Calculated properties

The reaction O-H* + MoCl5 → O-MoCl4* + HCl at a full inhibitor layer of (tert-butyl)(dimethylamino)dimethylsilane (bound by SiMe2(tBu)(NMe2) + H* → SiC6H15* + C2H7N; 2.1 per nm²) on amorphous SiO2 with 4.1 OH per nm² (1.45 nm² cell) was studied in rev-vdW-DF2//r2SCAN+rVV10 (remark: not checked against measurements; one patch of a glass that a learned potential made; the slab has a lower form), where its transition-state energy relative to the separated reactants equals 0.84 eV, its activation energy from the adsorbed state equals 1.50 eV, its transition-state energy difference between the inhibited and uninhibited surfaces (inhibited − uninhibited, each at its best site) equals 1.15 eV, its adsorbed-product state energy with respect to the isolated reactants equals 0.56 eV and its reaction energy to the fully separated products, referenced to the separated reactants equals 0.13 eV.